1. the aqueous equilibrium [TaF4(OH)(H2O)] + HF ⇌ [TaF5(H2O)2]: LC-ωPBE-D3(BJ)/SMD//B3LYP-D4 with no outer waters (remark: not checked against measurements, and ωB97M-V/SMD's mean absolute error on binding constants is 8.1 log units) log10 equilibrium constant (25 °C) -0.5
2. amorphous SiO2 with 4.1 OH per nm², reaction O-H* + RuO4 → O-RuO3(OH)* at a full inhibitor layer of butanoic acid (bound by nPrCOOH + OH* → C4H7O2* + H2O; 3.4 per nm²), 1.45 nm² cell, gas at 10 Pa: transition-state theory on optB88-vdW//r²SCAN+rVV10 (remark: not checked against measurements; an unconfirmed saddle; one patch of a glass that a learned potential made; the slab has a lower form; with estimated vibrations) log10 of the rate constant from the adsorbed state in s⁻¹ at 250 °C -6.4
3. gaseous Te(SMe)2, name: bis(methanethiolato)tellurium: ωB97X-D3(BJ) r(Te-S) (center to ligand) 2.348 Å, angle S-Te-S 99 degrees
4. Al4Ca (space group I4/mmm), Al on Ca's site paired with one Ca vacancy: r2SCAN meta-GGA (remark: this method missed its lab check on diffusion in compounds; a lower path may exist) E<sub>m</sub> in the basal plane 1.87 eV, Q⊥c (formation plus migration), stoichiometric crystal at 300 °C 3.57 eV
5. (La, Ta) co-doped monoclinic ZrO<sub>2</sub> (P21/c) with 6.25% La and 6.25% Ta on the cation sites, polar-phase (001) in-plane lattice, ε<sub>∥</sub> = 0%, this phase in its lowest-energy epitaxial orientation, single quasirandom Zr<sub>28</sub>La<sub>2</sub>Ta<sub>2</sub>O<sub>64</sub> supercell: DFT (PBEsol) (remark: not checked against measurements) pseudocubic short-axis length 5.086 Å, intermediate axis length of the pseudocubic unit cell 5.276 Å, long-axis lattice parameter of the pseudocubic cell 5.304 Å
6. reaction CH<sub>2</sub>CHCO* + O* → CH<sub>2</sub>CCO* + OH* on the Rh(111) surface: RPBE//rev-vdW-DF2 activation barrier from reactants adsorbed at infinite separation 1.57 eV
7. Si-O bond-breaking step in the wet etch of Si(CH<sub>3</sub>)(OH)<sub>2</sub>-OSiH<sub>3</sub> (cluster model of an organosilicate low-k dielectric) by aqueous OH⁻ with N(CH<sub>3</sub>)<sub>4</sub>⁺, extra explicit H2O: 3, etchant: 1 mol/L, preassociated, mechanism: associative: ωB97M-V/SMD//B3LYP-D4 (remark: this method missed its lab check) ΔG(separated reactants → reactant complex) at 25 °C -18.8 kJ/mol, G(TS1) − G(separated reactants) for Si–O formation at 25 °C 42.3 kJ/mol, Gibbs free energy of the intermediate (adduct) relative to the separated reactants at 25 °C 25.0 kJ/mol, ΔG‡(TS2) with respect to the separated reactants for Si–O bond scission at 25 °C 28.1 kJ/mol, G<sub>rel</sub> of the product complex (25 °C, reference: infinitely separated reactants) -25.9 kJ/mol
8. a-Al<sub>2</sub>O<sub>3</sub> on a-Si<sub>3</sub>N<sub>4</sub>, Si atom (bonded to 4 N at 1.72 to 1.91 Å; 4.4 Å into the amorphous Si3N4 from the interface) in a stack: PBEsol ΔSCF on HSE06 geometries (remark: atoms' shifts narrowly missed their lab check; one small model of the interface; the frozen core made Si's shifts 12% too large in test molecules) Si 2p binding energy shift relative to the average inside the amorphous Si<sub>3</sub>N<sub>4</sub> 0.38 eV, initial-state shift ΔE<sub>B</sub> of the Si 2p level relative to its mean in the interior of the amorphous Si<sub>3</sub>N<sub>4</sub> 0.45 eV, final-state (relaxation) component of the Si 2p chemical shift referenced to the mean peak position inside the amorphous Si<sub>3</sub>N<sub>4</sub> -0.07 eV